When the ligand transfer O* + SO2Cl2 → O-SO2Cl* + Cl*, which hands Cl to a top Zr atom (originally bonded to 6 O) on bare monoclinic ZrO2(-111) (1.33 nm² cell) is calculated with r2SCAN+rVV10, the d_Cl-Zr (new bond, product) is 3.06 Å and the d_S-O (new bond, product) is 1.50 Å.